Simulation summary

compound & system & theory & remark & reaction energy (from the separated reactants to the adsorbed products) [eV] \\
\hline
clean W(110) & reaction [C5H14NSi]* + Y(MeCp)3 → MeCp* + [C5H14NSi]Y(MeCp)2* (Y(MeCp)3 = tris(methylcyclopentadienyl)yttrium) at a full inhibitor layer of (dimethylamino)trimethylsilane (bound by SiMe3(NMe2) → SiC5H14N* + ½ H2; 2.0 per nm²), in-plane cell area 1.48 nm² & optB88-vdW//r2SCAN+rVV10 & not checked against measurements & 0.44 \\